## LaSbAs in C2/m
r²SCAN+rVV10 results
formation energy: -1.18 eV per atom

## Li8CuO10 in P4/mmm
DFT (PBE) results
largest atomic moment: 0.34 μB
magnetisation: 0.17 T
size of the spin polarisation at Fermi level: 82 %
lead of parallel spins over the best other order: 0.0 meV per magnetic atom